Computed values

Sn2Pt9Sc [P4/mmm] by r2SCAN meta-GGA => lattice parameter a 4.006 angstrom, c 12.05 angstrom
Pd2Si [P31m] by vdW-DF-C09 => density of electronic states g(E) within roughly 0.4 eV on either side of the Fermi level 0.225 states/eV per atom
InAgGeO4 [I-4], (100) surface plane, 8.1 Å thin film by DFT (PBEsol) => ionization potential 6.83 eV
Cu5Pt5Y2 [Pmmm], neutral Cu-on-Y antisite defect (18-fold site), 24 atoms per supercell by r²SCAN+SOC => density of electronic states g(E) within roughly 0.4 eV on either side of the Fermi level 0.454 states/eV per atom
Cu3GeO4 [Pmn21], (110) surface plane, 8.3 Å thin film by r2SCAN meta-GGA => net magnetization 0.12 μB per atom
Ru2Cr [P63/mmc], (10-10) surface plane, 10.7 Å thin film by DFT-LDA (remark: doubtful: it includes the strain energy of another functional's geometry) => surface energy 3.54 J/m^2
YH2Cl [P6/mmm], (11-20) surface plane, 7.6 Å thin film by DFT-LDA => theoretical direct band gap 1.502 eV
NbSr3LiO6 [R-3c], Li-site Pt, 1/4 substitution by mBEEF => total magnetic moment per cell 0.999 Bohr magnetons, largest local magnetic moment (spin contribution) 0.618 Bohr magnetons
SnNb2MoS8 [P3m1], neutral S vacancy (site 1 of 8), 36-atom cell by HSE12 => total magnetic moment per cell 3.007 Bohr magnetons, largest local magnetic moment (spin contribution) 0.634 Bohr magnetons
AlCu2LaMg [I-4m2], (100) surface plane, 6.2 Å thin film by DFT (PBEsol) => vacuum work function 3.53 eV
Hf2Te3 [R-3], (10-10) surface plane, 7.9 Å thin film by DFT (PBEsol) => surface energy 0.71 J/m^2
Al2Co3Nb [P4/mmm], Al-site Cd, 1/8 substitution by PET-OMAD-S (machine-learned potential) => substitution energy E_sub 2.57 eV